Computed values

6-cation-layer rutile (P42/mnm) TiO₂(110) slab in vacuum, 2×1 cell, bare, doped with 1 Si for Ti per 38 Å² cell, dopants in the second cation layer by one-shot HSE06 on r²SCAN+rVV10 orbitals and geometries (remark: the same calculation in r2SCAN+rVV10 missed its lab check) => segregation energy from the film's middle (negative if favorable) -0.061 eV per Si
β-Ga₂O₃(100) slab in vacuum (6 cation layers, bulk space group C2/m), indexed on a 12.2 × 3.0 × 5.8 Å cell, 2×1 cell, bare, doped with 1 Si for Ga and 1 N for O per 35 Å² cell, dopants in the outermost cation layer by r²SCAN+rVV10 (remark: this method missed its lab check) => segregation energy from the film's middle (negative if favorable) 0.139 eV per Si